First-principles data

formula, system, functional, remark, result
isolated system of one neutral cesium atom and one neutral lutetium atom, "ΔE = E_pair − ΣE_atom, lowest electronic state identified", scalar-relativistic CCSD(T), "not checked against measurements; less sure, as one determinant describes the pair poorly", V(r = 2.2 Å) 4.734 eV
isolated system of one neutral strontium atom and one neutral indium atom, "ΔE = E_pair − ΣE_atom, lowest electronic state identified", scalar-relativistic MP2, not checked against measurements, V(r = 2.6 Å) 0.688 eV; V(r = 2.8 Å) 0.293 eV
isolated system of one neutral sodium atom and one neutral xenon atom, "ΔE = E_pair − ΣE_atom, lowest electronic state identified", scalar-relativistic PBE0, not checked against measurements, V(r = 1.2 Å) 51.00 eV; V(r = 1.3 Å) 36.84 eV; V(r = 1.4 Å) 27.06 eV; V(r = 1.5 Å) 19.97 eV; V(r = 1.6 Å) 14.71 eV; V(r = 1.8 Å) 7.851 eV
an isolated pair of neutral Mg and Hf atoms, "lowest electronic state found, relative to the separate atoms", scalar-relativistic CCSD(T), not checked against measurements, V(r = 0.6 Å) 679.9 eV; V(r = 0.7 Å) 392.3 eV; V(r = 0.8 Å) 242.6 eV
isolated system of one neutral titanium atom and one neutral hafnium atom, "ΔE = E_pair − ΣE_atom, lowest electronic state identified", scalar-relativistic LDA, not checked against measurements, V(r = 0.3 Å) 8884.1 eV; V(r = 0.35 Å) 5910.6 eV; V(r = 0.4 Å) 4027.4 eV; V(r = 0.45 Å) 2796.6 eV; V(r = 0.5 Å) 1991.3 eV; V(r = 0.6 Å) 1079.3 eV
an isolated pair of neutral B and K atoms, "lowest electronic state found, relative to the separate atoms", scalar-relativistic LDA, not checked against measurements, V(r = 0.07 Å) 12155.3 eV; V(r = 0.1 Å) 7198.8 eV; V(r = 0.125 Å) 5072.2 eV; V(r = 0.15 Å) 3764.9 eV; V(r = 0.2 Å) 2281.3 eV; V(r = 0.25 Å) 1474.0 eV
an isolated pair of neutral P and Ta atoms, "lowest electronic state found, relative to the separate atoms", scalar-relativistic PBE0, "not checked against measurements; lacks spin-orbit coupling, which matters here", V(r = 1.5 Å) 10.35 eV; V(r = 1.6 Å) 4.433 eV; V(r = 1.8 Å) -1.890 eV; V(r = 2 Å) -4.031 eV
isolated system of one neutral magnesium atom and one neutral chromium atom, "ΔE = E_pair − ΣE_atom, lowest electronic state identified", scalar-relativistic r2SCAN, not checked against measurements, V(r = 0.15 Å) 9995.7 eV; V(r = 0.2 Å) 5701.2 eV; V(r = 0.25 Å) 3589.7 eV; V(r = 0.3 Å) 2443.6 eV; V(r = 0.35 Å) 1685.5 eV; V(r = 0.4 Å) 1168.5 eV